First-principles data

crystal	symmetry	method	result
Zr2Au2N	P-3m1	r²SCAN	density 11.50 g/cc; decomposition energy (negative if stable) 176 meV per atom; energy of cohesion 5.59 eV/atom; total density of states (TDOS) at E_F 0.87 per eV per atom
BiTa6O10(AsO4)5	P1	r²SCAN+rVV10	density 6.93 g/cc; decomposition energy (negative if stable) 74 meV per atom; energy of cohesion 5.82 eV/atom